At the PET-OMat-S (machine-learned potential) level, orthorhombic Pd<sub>3</sub>Pt<sub>3</sub>Cu<sub>2</sub> in No. 71 shows a bulk elastic modulus of 187 GPa.